alpha-cristobalite SiO₂ (101) surface carrying 4.9 × 10¹⁴ single silanols/cm², band of the Si-O stretch of OH bonded to Hf and Si (one mode per cell) at the reacting site after the step Hf-O-H* + AlMe3 → Hf-O-AlMe2* + CH4 (earlier: HfCl4 binds at O-H and loses Cl as HCl, then H2O replaces the grafted group's Cl with OH, releasing HCl (three times)), computational cell 1.6 nm² in area / rev-vdW-DF2 (remark: not checked against measurements; the product may have lower forms) / infrared intensity (per cell, field normal to the surface) 14 km/mol
Si(110) surface with all other sites capped by H, band of the bend of SiH bonded to three Si (8 modes per cell) beside the reacting site before the step GeCl4(g) → GeCl3* + Cl* (at two bonded surface atoms (bare Si and bare Si)), computational cell 1.3 nm² in area / PBEsol (remark: not checked against measurements) / infrared intensity (per cell, field normal to the surface) 3.4 km/mol
Cu(111) with no preadsorbed species, band of the C-C stretch of CH bonded to two C (mixed with the C-C stretch of CH bonded to two C and Cu; bend of CH bonded to two C and Cu; one mode per cell) at the reacting site after the step RuCp2 → Ru(C5H5)* + C5H5*, computational cell 0.9 nm² in area / rev-vdW-DF2 (remark: not checked against measurements; the product may have lower forms) / infrared intensity (per cell, field normal to the surface) 0.0 km/mol
GaN(10-10) with all Ga on-top sites singly occupied by NH₂ and all N on-top sites by H, band of the rock of CH3 bonded to Si (the highest in wavenumber of 3 such; 3 modes per cell) at the reacting site after the step N-H* + SiMe3(NMe2) → N-SiMe3* + HNMe2, computational cell 1.0 nm² in area / rev-vdW-DF2 (remark: not checked against measurements; the product may have lower forms) / infrared intensity (per cell, field normal to the surface) 18 km/mol
(0001)-oriented α-Al₂O₃ with a hydroxylated surface (15.3 bridging OH sites/nm²), band of the bend of OH bonded to two Al (the 3rd highest in wavenumber of 4 such; one mode per cell) at the reacting site after the step O-H* + MoF6 → O-MoF5* + HF, computational cell 1.4 nm² in area / PBEsol (remark: not checked against measurements; the product may have lower forms; rough, from few k-points) / infrared intensity (per cell, summed over both in-plane directions) 43 km/mol
Ru(0001) with no preadsorbed species, band of the C-C stretch of CH3 bonded to C (mixed with the rock of CH3 bonded to C; skeletal bend at S bonded to C and three Ru; one mode per cell) at the reacting site after the step EtSH → SEt* + H* (EtSH dissociates at a bond to H), computational cell 1.0 nm² in area / rev-vdW-DF2 (remark: not checked against measurements; the product may have lower forms) / infrared intensity (per cell, field normal to the surface) 1.0 km/mol
OH-terminated amorphous InGaZnO₄ (6.9 OH nm⁻²), band of the Ga-O stretch of O bonded to Ga, In and Sn (mixed with the Sn-O stretch of O bonded to Ga, In and Sn; one mode per cell) at the reacting site before the step O-SnMe3* + H2O → O-SnMe2(OH)* + CH4 (earlier: SnMe4 binds at O-H and loses Me as CH4), computational cell 1.2 nm² in area / rev-vdW-DF2 (remark: not checked against measurements; one small patch, and a learned potential made the glass) / infrared intensity (per cell, field normal to the surface) 80 km/mol
Si₀.₅Ge₀.₅(100) dimer row with OH on Si and H on Ge in every dimer, alternating side to side, band of the Si-O stretch of OH bonded to Si (mixed with the bend of OH bonded to Si; motion of the slab's own bonds; the lower in wavenumber of 2 such; 3 modes per cell) at the reacting site before the step O-H* + SiMe3(NMe2) → O-SiMe3* + HNMe2, computational cell 1.2 nm² in area / PBEsol (remark: not checked against measurements; one random arrangement of the alloy) / infrared intensity (per cell, field normal to the surface) 220 km/mol
β-Si₃N₄(10-10) covered with NH₂ (4.5 nm⁻²) and NH (4.5 nm⁻²), band of the bend of NH bonded to Hf and Si (one mode per cell) at the reacting site after the step N-H* + Hf(NMe2)4 → N-Hf(NMe2)3* + HNMe2, computational cell 1.3 nm² in area / r²SCAN+rVV10 (remark: not checked against measurements; the product may have lower forms) / infrared intensity (per cell, field normal to the surface) 79 km/mol
hydroxylated m-HfO₂(-111) (2.3 terminal OH and 2.3 μ-OH per nm²), band of the bend of OH bonded to two Hf (the 2nd highest in wavenumber of 4 such; one mode per cell) at the reacting site after the step O-H* + SiCl4 → O-SiCl3* + HCl, computational cell 1.3 nm² in area / rev-vdW-DF2 (remark: not checked against measurements; the product may have lower forms) / infrared intensity (per cell, field normal to the surface) 0.4 km/mol
bare Rh(111), band of the O-H stretch of OH bonded to three Rh (one mode per cell) at the reacting site after the step H2O → OH* + H* (H2O dissociates at a bond to H), 1.0 nm² cell / rev-vdW-DF2 (remark: not checked against measurements; the product may have lower forms) / infrared intensity (per cell, field normal to the surface) 40 km/mol
otherwise clean Si0.75Ge0.25(001)-2×1, band of the Si-Cl stretch of Cl bonded to Si (one mode per cell) at the reacting site before the step Cl* + H* → HCl(g) (at neighbouring atoms of two dimers in one row (Si-Cl and Si-H)), computational cell 2.4 nm² in area / PBEsol (remark: not checked against measurements) / infrared intensity (per cell, field normal to the surface) 24 km/mol
bare Ir(111), band of the symmetric Ir-N stretch of NH2 bonded to two Ir (2 modes per cell) at the reacting site after the step N2H4 → NH2* + NH2* (N2H4 dissociates at its N-N bond), 1.0 nm² cell / PBEsol (remark: not checked against measurements; the product may have lower forms) / infrared intensity (per cell, field normal to the surface) 0.0 km/mol
zinc-blende ZnS(110), with one H2S for each top Zn, a third of them split into SH and H, band of the S-H stretch of weakly hydrogen-bonded SH2 bonded to Zn (the lower in wavenumber of 2 such; one mode per cell) at the reacting site before the step S-H* + MoO2Cl2 → S-MoO2Cl* + HCl, 1.2 nm² cell / rev-vdW-DF2 (remark: not checked against measurements) / infrared intensity (per cell, field normal to the surface) 2.1 km/mol
bare Mo(110), band of the C-H stretch of CH3 bonded to three Mo (the lower in wavenumber of 2 such; one mode per cell) at the reacting site after the step Pt(MeCp)Me3 → Pt(MeCp)Me2* + Me*, 1.1 nm² cell / r²SCAN+rVV10 (remark: not checked against measurements; other bonds also changed, which the equation doesn't show; the product may have lower forms) / infrared intensity (per cell, field normal to the surface) 0.2 km/mol
AlN(10-10), with one NH2 on each top Al and one H on each top N, band of the Si-N stretch of NH bonded to Al and Si (mixed with the skeletal bend at Si bonded to three C and N; one mode per cell) at the reacting site after the step N-H* + SiMe3(NMe2) → N-SiMe3* + HNMe2, 0.9 nm² cell / PBEsol (remark: not checked against measurements; the product may have lower forms) / infrared intensity (per cell, field normal to the surface) 87 km/mol